PBE gives TaZrCN (R3m) (on the lattice of TaNbCN) a density of states within about 0.2 eV of the Fermi level of 0.276 states/eV per atom and a mean Fermi velocity of 8.251 10⁵ m/s.

LAK gives ZrHf3C3Sn (P3m1) (at 6 GPa) a density of states within about 0.2 eV of the Fermi level of 0.421 states/eV per atom.

PBE predicts that a two-dimensional crystal of NbSTe has a lattice constant a of 3.523 Å, a mean distance to the nearest neighbour of 2.588 Å and a height between the outermost atoms of 3.359 Å.

Experimentally, unstrained In0.5Ga0.5P (alloy) has a band gap of 1.99 eV (13 K, direct). HSE06@PBE predicts that InGaP2 (P3m1) (-1% uniaxial strain along [1-100]) has a calculated band gap of 1.3 eV.

PBEsol predicts that MgMnTe2 (P3m1) (on the lattice of MgZnTe2) has a net moment of 1.2 μB/atom.

r2SCAN predicts that a two-dimensional crystal of WAsBr (+2% biaxial strain in its plane) (remark: without LO-TO splitting) has a top optical phonon of 271 cm-1.

PET-MAD-S 1.6 (machine-learned potential) gives CaGeCS (Pmm2) a volume of 20 Å³/atom.

Measurements on ZrO2 (phase not stated) find a band gap of 5.6 eV (nominal reported gap). PBEsol gives anatase-type ZrO2 (I41/amd) a calculated band gap of 3.9 eV.